1. amorphous InGaZnO_x (In/Ga/Zn molar ratio 1/3/2), Zn atom (bonded to 5 O; 3.56 Å from the defect) at interstitial H (charge -1; as H on metal; nearest metals Zn at 1.7 Å, Zn at 1.7 Å, Ga at 2.6 Å, Ga at 3.0 Å and Zn at 3.6 Å): DFT-r2SCAN (remark: not checked against measurements; a learned potential made the glass; usually not the lowest form at this charge; without the cell's charged background, about 0.2 eV higher per unit of positive charge; with the core hole its sign may differ) Zn 1s BE shift (initial state only) vs. mean Zn BE of the defect-free film -0.31 eV, change in the atom's initial-state Zn 1s binding energy on introducing the defect 0.01 eV
2. amorphous InZnO_x (In/Zn = 1/3), O atom (bonded to 1 In and 3 Zn; 3.00 Å from the defect) at an O vacancy holding one H (charge -1; as H on metal; the missing O was bonded to 2 In and 2 Zn; nearest metals Zn at 1.9 Å, In at 1.9 Å, Zn at 2.1 Å, In at 2.4 Å and Zn at 2.7 Å): DFT-r2SCAN (remark: not checked against measurements; a learned potential made the glass; it may ionize in a larger cell; metals trap two of the electrons, and in HSE06 such forms are almost never as stable as charge +1; without the cell's charged background, about 0.2 eV higher per unit of positive charge; with the core hole its sign may differ) O 1s BE shift (initial state only) vs. mean O BE of the defect-free film -0.27 eV, change in the atom's initial-state O 1s binding energy on introducing the defect -0.08 eV
3. wurtzite GaN (P63mc), Cd on Ga's site next to In on Ga's site, charge 0, spin 1/2, about Cs symmetry, nucleus: N with 3 Ga at 1.94 to 1.95 Å and 1 Cd at 2.25 Å, with the most spin: DFT-HSE06 isotropic part of the nitrogen-14 hyperfine tensor 20.3 MHz, dipolar hyperfine coupling T of ¹⁴N (A∥ = A_iso + 2T) 26.1 MHz, ¹⁴N nuclear quadrupole coupling constant 3.48 MHz, η 0.00, spin-up minus spin-down electron count in the atom's Voronoi cell 0.534 electrons, local s-channel spin population (PAW-sphere projection) 0.014 electrons
4. clean (101)-oriented anatase-type TiO2 surface, C atom (bonded to 2 H and 2 C) of intact adsorbed EtCOOH, coverage = 0.86/nm2: PBEsol ΔSCF on r²SCAN+rVV10 geometries (remark: not checked against measurements) core-level C 1s binding-energy shift (relative to C bonded to 2 H and 2 C in gaseous EtCOOH) -0.39 eV
5. an As vacancy near the interface of HfO2 on Ga-terminated GaAs(001), 1.8 Å into the GaAs from interface 1, the upper cation-terminated (001) face of GaAs against HfO2, at a site bonded to 4 Ga: DFT-r2SCAN (remark: one site in one model; the defect moves or rebonds away from this site; includes a wider rearrangement of the stack; not converged with the cell's size; the same calculation in HSE06 missed its lab check) defect effective U parameter centered on charge state -2 -1.03 eV, defect effective U parameter centered on charge state -3 1.63 eV
6. 4H-carborundum (P6_3mc), Ru_Si center, polytype: 4H, site: Si (hexagonal), charge: +1, unpaired electrons: 1: DFT-HSE06 (remark: rough, as its electronic state depends on the k-points; the force constants are rough) on-site force constant of Ru along the softest direction 20.4 eV/Å², on-site force constant of Ru along the intermediate principal axis 21.2 eV/Å², on-site IFC of Ru (stiffest axis) 29.0 eV/Å²
7. BaF2(111), reaction Ba(py)* + 2 F* → Ba vacancy + BaF2(py)(g) (py = pyridine) at a top Ba atom (originally bonded to 7 F), 1.48 nm² cell: r²SCAN+rVV10 (remark: not checked against measurements) ΔE_des of the etch product 5.81 eV
8. a free-standing (001) film of 6 cation layers cut from polar orthorhombic (Pca21) ZrO2, polar axis c, 1×2 cell, with 2 × (OH⁻ added on the positive face and H⁺ added on the negative face), doped with 2 La for Zr and 1 O vacancy per 53 Å² cell, dopants in the outermost cation layer at the polarization's negative face: r²SCAN+rVV10 (remark: not checked against measurements; sensitive to the arrangement of H; the k-mesh can miss a band edge) surface ionization energy at the positive end of the polarization 6.64 eV, IP (P⁻ surface) 5.27 eV, P+ surface electron affinity 2.64 eV, electron affinity E_vac − EC on the side with negative bound polarization charge 1.27 eV, calculated energy gap (counting any surface states) 4.01 eV
9. solid Hf(C8H16NO)4 (C8H16NO has SMILES CC(C)N=C([O-])C(C)(C)C), molecular crystal, space group Cc, 2 formula units per primitive cell, hypothetical packing copied from the Zr analogue: rev-vdW-DF2 density 1.389 g/cc, cell edge length parallel to the unique axis 14.969 Å, wavenumber of the softest optical mode at Γ 20 cm⁻¹
10. amorphous InGaZnO_x (In/Ga/Zn molar ratio 10/1/1), O atom (bonded to 4 In; 3.15 Å from the defect) at an O vacancy (charge 0; the missing O was bonded to 2 In and 1 Ga; nearest metals In at 1.7 Å, Ga at 1.8 Å, In at 2.6 Å, Zn at 3.7 Å and Ga at 3.8 Å): DFT-r2SCAN (remark: such values missed their lab check; a learned potential made the glass) ¹⁷O quadrupolar coupling constant C_Q -3.34 MHz, quadrupole asymmetry parameter η 0.44
11. bare Ru(0001), band of the antisymmetric deformation of CH3 bonded to three Ru (2 modes per cell) at the reacting site after the step OMe* → O* + CH3* (earlier: OMe is adsorbed alone), 1.0 nm² cell: r²SCAN+rVV10 (remark: not checked against measurements; the product may have lower forms) IR band intensity per simulation cell (electric field along the surface normal) 0.0 km/mol
12. amorphous Ga-Zn oxide (Ga:Zn = 5:1), H atom (neighbours Ga at 1.63 Å (which has 4 O), Ga at 1.65 Å (4 O); nearest O at 2.38 and 2.38 Å) at interstitial H (charge -1; as H on metal; nearest metals Ga at 1.6 Å, Ga at 1.6 Å, Ga at 2.9 Å, Ga at 3.0 Å and Ga at 3.3 Å): DFT-r2SCAN (remark: such values missed their lab check, which had only other elements; a learned potential made the glass; usually not the lowest form at this charge) ²H quadrupole coupling C_Q (eQV_zz/h) 0.124 MHz, quadrupole asymmetry parameter η 0.03
13. rock salt Zn0.67Mg0.33O with uncompensated vacancies on 4.17% of the O sites, relaxed lattice parameters and positions (zero stress), one Zn32Mg16O46 SQS, no configurational averaging: r²SCAN+rVV10 mean atomic charge of Zn from Bader analysis 1.24 e, mean atomic charge of Mg from Bader analysis 1.75 e, mean atomic charge of O from Bader analysis -1.47 e
14. HfO2(-111) (monoclinic, hydroxylated, 2.3 terminal OH + 2.3 bridging OH + 2.3 H2O per nm²), surface Hf atom (bonded to 6 O, and to F of the adsorbate; 1.8 Å below the adsorbate-free surface's top heavy atom; one of 2 alike) beside reacted XeF2 (split into Xe (with no bond to the surface) and 2 × F (on Hf)), coverage = 0.76/nm2: PBEsol ΔSCF on r²SCAN+rVV10 geometries (remark: its lab check passed, but had no case like this; its calibration, in a metal, may not carry over; other products may be lower; less sure for a transition metal in a compound) Hf 4f7/2 core-level binding energy (CLBE, from the surface's pre-adsorption vacuum level, aligned to one measured peak) 20.68 eV
15. F diffusion along the coincidence interface of Cu(111) with bcc Ta(110), 14:10 surface cells in registry, relative rotation 10.2°, tantalum strained by 3.1% and -2.7%: DFT-PBEsol (remark: the same calculation in r2SCAN missed its lab check; an idealized interface) Q along [-101] (formation + migration) 1.39 eV, Q along [1-21] (formation + migration) 1.39 eV, minimum activation energy over directions, referenced to bulk diffusion 0.18 eV, activation enthalpy of s·δ·Dgb relative to volume diffusion, lowest-energy direction -1.50 eV
16. gas-phase reaction V(NCO)4 → V(NCO)3 + NCO: a collision-limit estimate on CCSD(T)//PBE0-D3(BJ) (remark: not checked against measurements; the program warned about an electronic state) log10 of the upper-bound first-order rate constant (s⁻¹) in the high-pressure limit at 200 °C -18.0, log10 of the upper-bound first-order rate constant (s⁻¹) in the high-pressure limit at 300 °C -11.7, log10 of the upper-bound first-order rate constant (s⁻¹) in the high-pressure limit at 400 °C -7.2